Calculated properties

We ran BLYP on Au₂ScY₂ (P4/mbm) and found that its calculated bandgap energy is 0.00 eV.
When Cd₂BaRb₂SeS₃ (Cm) is calculated with HSE06, the calculated bandgap energy is 2.47 eV.
We ran ωB97X on Zn₄Hg₂Cd₂Se₇S (Pm) and found that its calculated bandgap energy is 5.32 eV.
We ran PBEsol on Y₂CaO₂(100) (I4/mmm) (3.9 Å film) and found that its calculated bandgap energy is 0.00 eV.
When ZnAgYLa(110) (F4̄3m) (15.5 Å film) is calculated with r2SCAN, the calculated bandgap energy is 0.00 eV.
When NiRu₅(101̄0) (R32) (5.3 Å film) is calculated with HSE06, the calculated bandgap energy is 0.00 eV.
When AuMn₂Zr₃(110) (P4/mmm) (4.5 Å film) is calculated with r2SCAN, the calculated bandgap energy is 0.00 eV.
When In₂TeS₄ (C2/m) is calculated with r2SCAN0, the calculated bandgap energy is 2.55 eV.
When Sn₆Al₂Zn₈SrBa₃ (Fmm2) is calculated with r2SCAN+SOC, the calculated bandgap energy is 0.00 eV.
When a (100) film of HfZrTa2Si2 (about 8 Å thick, with V for the outermost Ta) is calculated with HSE06, the calculated bandgap energy is 0.00 eV.
When the (001) surface of Ca3Au4Ge2 (C2/m) (15.9 Å film) is calculated with HSE06, the calculated bandgap energy is 0.00 eV.
We ran r2SCAN+SOC on Pt₄Ru₅(110) (I4/mmm) (11.5 Å film) and found that its calculated bandgap energy is 0.00 eV.
When K2PtCl6-type TiK₂Cl₆ is calculated with r2SCAN+rVV10, the calculated bandgap energy is 2.34 eV.
We ran r2SCAN on Pt₅P₂(001) (C2/c) (11.0 Å film) and found that its calculated bandgap energy is 0.00 eV.
We ran HSE06 on a (100)-oriented film of NbZr₂ (about 8 Å thick) and found that its calculated bandgap energy is 0.00 eV.
When ZnHgMg₂Se₄(100) (I4̄2m) (5.9 Å film) is calculated with HSE06, the calculated bandgap energy is 1.49 eV.
When the (11-20) surface of Zr2TaMoC4 (R3m) (8.0 Å film) is calculated with HSE06, the calculated bandgap energy is 0.00 eV.
We ran LDA on Pt₃W₂ReHf₆ (Cmmm) and found that its calculated bandgap energy is 0.00 eV.
When CuNiCo₂(112̄0) (P3m1) (6.2 Å film) is calculated with HSE06, the calculated bandgap energy is 0.00 eV.
We ran HSE06 on V₂NiS₄(010) (C2/m) (4.8 Å film) and found that its calculated bandgap energy is 0.00 eV.
We ran HISS on TlRbI₂(112̄0) (R3m) (7.4 Å film) and found that its calculated bandgap energy is 3.71 eV.
We ran HSE06 on LaCsTeS (P1) and found that its calculated bandgap energy is 2.59 eV.
When Ba2NiPtO6 (P3m1) is calculated with HSE06, the calculated bandgap energy is 2.42 eV.
When the (10-10) surface of BaMgAu2Zn2 (P-3m1) (11.7 Å film) is calculated with r2SCAN, the calculated bandgap energy is 0.00 eV.
We ran HSE06 on Sc4GaN5 (Immm) and found that its calculated bandgap energy is 1.46 eV.
When VTiS₃ (P2₁/m) is calculated with HSE06, the calculated bandgap energy is 0.00 eV.
We ran LDA on Ti4GeSi (P4/mcc) and found that its calculated bandgap energy is 0.00 eV.
We ran HSE06 on AlWMo₂Nb₂ (Cm) and found that its calculated bandgap energy is 0.00 eV.
We ran HSE12s on a (100)-oriented film of AlZn₂Y₂ (about 10 Å thick (on the ordered crystal's own axes)) and found that its calculated bandgap energy is 0.00 eV.
We ran WC on the (100) surface of LaOsGe3 (I4mm) (4.4 Å film) and found that its calculated bandgap energy is 0.00 eV.
We ran HSE06+D3(BJ) on a free-standing 2D crystal of Ni₂TeSe₃ (R3̄m) (2 layers) and found that its calculated bandgap energy is 0.00 eV.
We ran HISS+SOC on Pd₂Ta(100) (Immm) (5.7 Å film) and found that its calculated bandgap energy is 0.00 eV.